{"compound": "Cs2La2SSe3", "space_group": "P3m1", "method": "G0W0+BSE", "remark": "doubtful", "binding energy of the lowest Q = 0 exciton [eV]": 0.447, "refractive index at 589 nm including excitonic effects": 2.372}
{"compound": "tetragonal PbTiO3", "space_group": "P4mm", "method": "HSE06+BSE", "remark": "doubtful: the result may have an error that comes from the set-up or the analysis", "binding energy of the lowest Q = 0 exciton [eV]": 0.452}
{"compound": "ordered Cs0.5Rb0.5CN", "space_group": "Pmm2", "method": "HSE06+BSE", "binding energy of the lowest Q = 0 exciton [eV]": 3.130, "lowest bright exciton energy [eV]": 3.741, "refractive index at 589 nm including excitonic effects": 1.575}
{"compound": "CaO6Sb2", "space_group": "C2/m", "method": "HSE06+BSE", "binding energy of the lowest Q = 0 exciton [eV]": 0.632, "lowest bright exciton energy [eV]": 3.068, "refractive index at 589 nm including excitonic effects": 1.970}
{"compound": "MgZn2WO6", "space_group": "R3", "method": "G0W0+BSE", "binding energy of the lowest Q = 0 exciton [eV]": 0.788, "lowest bright exciton energy [eV]": 4.343, "refractive index at 589 nm including excitonic effects": 2.228}
{"compound": "Ca2Nb2O7", "space_group": "C2/m", "method": "HSE06+BSE", "binding energy of the lowest Q = 0 exciton [eV]": 1.552, "lowest bright exciton energy [eV]": 4.336, "refractive index at 589 nm including excitonic effects": 1.979, "lab value": "Ca2Nb2O7 (phase not stated): refractive index 1.97 (single crystal, least principal value)"}
{"compound": "ILaLi2O6", "space_group": "R-3", "system": "pressure: 8 GPa", "method": "HSE06+BSE", "remark": "doubtful", "binding energy of the lowest Q = 0 exciton [eV]": 1.523, "refractive index at 589 nm including excitonic effects": 1.965}
{"compound": "BiO6SbSr2", "space_group": "R-3", "method": "G0W0+BSE", "binding energy of the lowest Q = 0 exciton [eV]": 0.459, "lowest bright exciton energy [eV]": 3.670, "refractive index at 589 nm including excitonic effects": 2.284}
{"compound": "AlNbO6PbSr", "space_group": "F-43m", "method": "G0W0+BSE", "binding energy of the lowest Q = 0 exciton [eV]": 0.587, "refractive index at 589 nm including excitonic effects": 2.483}
{"compound": "Ca2LaTaO6", "space_group": "C2/m", "method": "HSE06+BSE", "remark": "doubtful", "binding energy of the lowest Q = 0 exciton [eV]": 0.601, "refractive index at 589 nm including excitonic effects": 2.137}
{"compound": "HfO2", "space_group": "P42/nmc", "system": "+5.4% shear strain between [001] and [110]", "method": "HSE06+BSE", "binding energy of the lowest Q = 0 exciton [eV]": 0.411, "refractive index at 589 nm including excitonic effects": 2.239, "lab value": "unstrained HfO2 (phase not stated): refractive index 1.95 (infrared)"}
{"compound": "scheelite-type YVO4", "space_group": "I41/a", "system": "-2% uniaxial strain along [001]", "method": "HSE06+BSE", "binding energy of the lowest Q = 0 exciton [eV]": 0.993, "lowest bright exciton energy [eV]": 3.720, "refractive index at 589 nm including excitonic effects": 2.280, "lab value": "unstrained YVO4 (tetragonal, I41/amd): refractive index 2.1 (single crystal, average index)"}